HfZrO4 [I41/a]
functional: SevenNet-0 (machine-learned potential)
total energy with respect to the Pc structure: 26.20 meV/atom